First-principles data

rev-vdW-DF2 predicts that COS adsorbed on Ru(0001), with a full layer of H in fcc hollows (coverage 0.99 per nm², intact) (remark: partly dissociated, with a bond stretched by over 18%; at best metastable, as a reacted form is lower in r2SCAN+rVV10) has a length of the shortest adsorbate-to-surface C-Ru bond of 2.05 Å.